With RPBE on r2SCAN+rVV10 geometries, we obtain for an isolated Ir adatom on free-standing 1H-phase monolayer MoS₂ with one S vacancy in the top surface, strained biaxially by +2% (tensile) (remark: not checked against measurements; from below, a trap on the path costs more to leave) a penetration barrier from above, relative to the landing site of 3.38 eV and a penetration barrier from below, relative to the landing site of 1.36 eV.

Calculations on single Hf atom on a freestanding h-BN sheet, one layer thick, with a divacancy with rev-vdW-DF2 on r2SCAN+rVV10 geometries (remark: not checked against measurements; leaving the opening costs more) yield a barrier to cross the sheet from its landing position of 1.16 eV.

Calculations on Hf adatom on free-standing graphene with a divacancy having 4 edge C atoms substituted by O with RPBE on r2SCAN+rVV10 geometries (remark: not checked against measurements; leaving the opening costs more) yield a barrier to cross the sheet from its landing position of 1.20 eV.

With HSE06+rVV10 on r2SCAN+rVV10 geometries, we obtain for a single Sb adatom on suspended graphene with a Stone–Wales (55-77) defect (remark: not checked against measurements) a barrier to cross the sheet from its landing position of 6.73 eV.

Calculations on individual In atom on free-standing graphene with a pore-6 defect (six atoms of one ring removed), its 6 edge atoms each decorated with a single F with rev-vdW-DF2 on r2SCAN+rVV10 geometries (remark: not checked against measurements; may not be converged; a trap on the path costs more to leave) yield a barrier to cross the sheet from its landing position of 0.64 eV.

Calculations on one Cd adatom on free-standing graphene containing a V3 triple vacancy with rev-vdW-DF2 on r2SCAN+rVV10 geometries (remark: not checked against measurements; a trap on the path costs more to leave; leaving the opening costs more) yield a barrier to cross the sheet from its landing position of 0.19 eV.

With rev-vdW-DF2 on r2SCAN+rVV10 geometries, we obtain for one Na atom on a free-standing trigonal-prismatic (1H) WSe₂ monolayer missing two adjacent Se atoms from its upper face (remark: not checked against measurements) a penetration barrier from above, relative to the landing site of 5.85 eV and a penetration barrier from below, relative to the landing site of 5.34 eV.

Calculations on an isolated Ni adatom on free-standing 1H-phase monolayer MoS₂ with one S vacancy in the top surface, strained biaxially by +4% (tensile) with rev-vdW-DF2 on r2SCAN+rVV10 geometries (remark: not checked against measurements; assumes that the spin changes freely) yield a penetration barrier from above, relative to the landing site of 2.54 eV and a penetration barrier from below, relative to the landing site of 1.51 eV.

With rev-vdW-DF2 on r2SCAN+rVV10 geometries, we obtain for single Al adatom on a free-standing pristine InSe monolayer (remark: not checked against measurements) a barrier to cross the sheet from its landing position of 0.92 eV.

With RPBE on r2SCAN+rVV10 geometries, we obtain for single Rh atom on freestanding h-BN monolayer with a 21.8° tilt grain boundary of pentagon-heptagon (5-7) pairs containing N-N bonds (remark: not checked against measurements; the highest hop lies on one face, not in the crossing) a penetration barrier from above, relative to the landing site of 1.26 eV and a penetration barrier from below, relative to the landing site of 2.00 eV.

With rev-vdW-DF2, we obtain for Ni single atom + V_S(top) + V_S(bottom), same column, in free-standing 1H-TaS₂ monolayer (remark: not checked against measurements) a barrier to cross the sheet from its landing position of 0.85 eV.

Calculations on one Sb atom on suspended single-layer 1H-MoTe₂ with one O substituting for Te on the upper side with RPBE on r2SCAN+rVV10 geometries (remark: not checked against measurements; assumes that the spin changes freely) yield a penetration barrier from above, relative to the landing site of 2.55 eV and a penetration barrier from below, relative to the landing site of 2.57 eV.

With HSE06+rVV10 on r2SCAN+rVV10 geometries, we obtain for one Ag atom on free-standing pristine monolayer WSe₂ in the 1H phase, under 2% biaxial tension (remark: not checked against measurements) a barrier to cross the sheet from its landing position of 3.12 eV.

Calculations on Au adatom on a free-standing 1T-SnS₂ monolayer with a nearest-neighbour S divacancy across the layer, one vacancy in the top and one in the bottom face with rev-vdW-DF2 on r2SCAN+rVV10 geometries (remark: not checked against measurements; leaving the opening costs more) yield a barrier to cross the sheet from its landing position of 1.00 eV.

With HSE06+rVV10 on r2SCAN+rVV10 geometries, we obtain for one V atom on free-standing monolayer h-BN with a single B vacancy whose 3 rim atoms are replaced by O (remark: not checked against measurements; assumes that the spin changes freely) a barrier to cross the sheet from its landing position of 1.90 eV.

Calculations on single Ta atom on suspended single-layer 1T-PtS₂ with one V_S in the top face with RPBE on r2SCAN+rVV10 geometries (remark: not checked against measurements; may not be converged; a trap on the path costs more to leave; from below, a trap on the path costs more to leave; assumes that the spin changes freely) yield a penetration barrier from above, relative to the landing site of 3.69 eV and a penetration barrier from below, relative to the landing site of 0.05 eV.